Calculated properties

| Formula | Space group | Theory | Remark | Result | experimental value |
|---|---|---|---|---|---|
| Cmcm ScGe2(010) on Fd-3m La2Zr2O7(110) | - | r2SCAN+rVV10 with HSE06 band edges | this method failed a lab check: a barrier's change between two metals on one substrate | electron injection barrier 1.46 eV; hole injection barrier 4.08 eV | - |
| R-3m Ba<sub>3</sub>As<sub>2</sub>O<sub>8</sub> (0001) deposited on P-3m1 SnSe<sub>2</sub> (0001) | - | r2SCAN+rVV10 | - | work of separation per unit area 0.25 J m⁻²; shortest distance across the interface 3.38 angstrom; interfacial dipole -0.64 eV | - |
| crystalline Zr<sub>3</sub>TiN<sub>4</sub>/a-ZrO<sub>2</sub> interface, with 4.5 O/nm² at the interface | - | r2SCAN with HSE06 band edges | a learned potential made the glass; doubtful | hole injection barrier 3.671 eV | - |
| Cmce CoGe<sub>2</sub> (110) deposited on P6<sub>3</sub>mc ZnO (10-10) | - | r2SCAN+rVV10 | this method failed a lab check: work of separation | work of separation per unit area 1.40 J m⁻² | - |
| P42/mcm AgTaF6(110) on Pm-3m SrTiO3(110) | - | r2SCAN+rVV10 | - | work of separation per unit area 1.32 J m⁻²; shortest distance across the interface 1.86 angstrom; interfacial dipole 1.06 eV | - |
| interface of Al<sub>x</sub>Ga<sub>1−x</sub>Sb (x = 0.625) with InAs on a (110) In<sub>0.25</sub>Ga<sub>0.75</sub>Sb substrate | - | HSE06 + SOC | a layer has next to no gap | conduction band discontinuity ΔE<sub>c</sub> (positive if higher in InAs) -1.406 eV; valence band discontinuity ΔE<sub>v</sub> (positive if higher in Al<sub>0.625</sub>Ga<sub>0.375</sub>Sb) 0.298 eV; calculated band gap of Al<sub>0.625</sub>Ga<sub>0.375</sub>Sb 1.135 eV; calculated band gap of InAs 0.027 eV | - |
| Ga2O3 | C2/m | hybrid DFT (HSE06) | - | calculated band gap with SOC 4.19 eV | Ga2O3 (phase not stated): band gap 4.8 eV (native surface oxide on Ga) |
| film of P4/mmm TiAlN<sub>2</sub> (001) [rock salt (100)] on Imma Zn<sub>2</sub>SnO<sub>4</sub> (010) [spinel (110)] | - | r2SCAN+rVV10 with HSE06 band edges | this method failed a lab check: a barrier's change between two metals on one substrate | electron injection barrier -0.23 eV; hole injection barrier 3.05 eV | - |
| P4/nmm LaOF (101) deposited on P6<sub>3</sub>/mmc Co (10-10) | - | r2SCAN+rVV10 | this method missed its lab check | normal component of the film's electronic dielectric tensor 3.42 | - |
| MgNb/a-SiO<sub>2</sub> interface | - | r2SCAN with HSE06 band edges | a learned potential made the glass; doubtful | hole injection barrier 5.741 eV | - |
| crystalline MoWN<sub>2</sub>/a-Al<sub>2</sub>O<sub>3</sub> interface, with 2 O/nm² at the interface | - | DFT (r2SCAN) | a learned potential made the glass; this method failed its lab check | effective work function (EWF) 4.450 eV | - |
| Ta<sub>5</sub>Si<sub>3</sub>/Si (111) contact, with Ba segregation | - | r2SCAN with HSE06 band edges | this method failed its lab check | electron injection barrier 0.22 eV; hole injection barrier 0.90 eV | - |
| V2B3 on Si(001) | - | r2SCAN with HSE06 band edges | this method failed its lab check | electron injection barrier 0.51 eV; hole injection barrier 0.61 eV | - |
| TlV/a-HfO<sub>2</sub> interface | - | DFT (r2SCAN) | a learned potential made the glass | vacuum work function of the electrode cleaved from the insulator 3.692 eV; unrelaxed interfacial separation energy per unit area 0.576 J m⁻² | - |
| P3<sub>2</sub>21 SiO<sub>2</sub> (10-10)/Imm2 SrSi<sub>6</sub>N<sub>8</sub> (010) junction | - | r2SCAN+rVV10 with HSE06 band edges | - | valence band discontinuity ΔE<sub>v</sub> (positive if higher in SiO<sub>2</sub>) -2.18 eV; conduction band discontinuity ΔE<sub>c</sub> (positive if higher in SiO<sub>2</sub>) 1.24 eV | - |
| TaGe<sub>2</sub>/InGaP<sub>2</sub> (001) contact | - | DFT (r2SCAN) | - | specific interface energy γ<sub>i</sub> 0.95 J m⁻² | - |
| Os (0001) bonded to matlockite-type LaOCl (001) | - | r2SCAN+rVV10 | this method failed a lab check: a work of adhesion's change between two substrates | interface separation energy 0.61 J m⁻²; W<sub>adh</sub> (upper limit 2 × metal surface energy) 0.61 J m⁻²; contact angle 146 ° | - |
| TiPt<sub>3</sub>/Cd<sub>2</sub>SeTe (001) contact | - | r2SCAN with HSE06 band edges | this method failed its lab check | electron injection barrier 0.21 eV; hole injection barrier 0.89 eV | - |
| interface of AlAs<sub>1−x</sub>P<sub>x</sub> (x = 0.5) with Hg<sub>0.1875</sub>Mg<sub>0.8125</sub>S<sub>0.75</sub>Se<sub>0.25</sub> on a (110) Ge substrate | - | HSE06 + SOC | this method failed a lab check: barrier for electrons | conduction band discontinuity ΔE<sub>c</sub> (positive if higher in Hg<sub>0.1875</sub>Mg<sub>0.8125</sub>S<sub>0.75</sub>Se<sub>0.25</sub>) -0.376 eV | - |
| Pm-3m K<sub>3</sub>OI (100)/P6<sub>3</sub>mc GaN (11-20) junction | - | r2SCAN+rVV10 with HSE06 band edges | - | valence band discontinuity ΔE<sub>v</sub> (positive if higher in K<sub>3</sub>OI) -0.61 eV; conduction band discontinuity ΔE<sub>c</sub> (positive if higher in K<sub>3</sub>OI) -1.45 eV | - |
| Lu3Si5 on O-terminated diamond(111) | - | DFT (r2SCAN) | - | specific interface energy γ<sub>i</sub> -6.11 J m⁻² | - |
| crystalline Ta<sub>3</sub>Lu/a-Al<sub>2</sub>O<sub>3</sub> interface, with 7 O/nm² at the interface | - | DFT (r2SCAN) | a learned potential made the glass; this method failed its lab check | effective work function (EWF) 3.765 eV | - |
| amorphous-SiO<sub>2</sub>/mostly crystalline HfO<sub>2</sub> interface with an oxide layer of Nb and Zr in a 50:50 ratio at a dose of 10.9×10¹⁴ cations per cm² | - | DFT (r2SCAN) | a learned potential made the glass; this method failed its lab check | ΔV<sub>T</sub> -0.252 V; thickness added by the inserted layer 4.464 angstrom; excess energy per cation over the crystalline oxide 0.224 eV | - |
| a-Sc<sub>0.9</sub>Si<sub>0.1</sub>O<sub>1.55</sub>/GaN interface | - | r2SCAN with hybrid band edges | a learned potential made the glass; this method failed a lab check: barrier for electrons | conduction band offset (Sc<sub>0.9</sub>Si<sub>0.1</sub>O<sub>1.55</sub> minus GaN) 2.095 eV | - |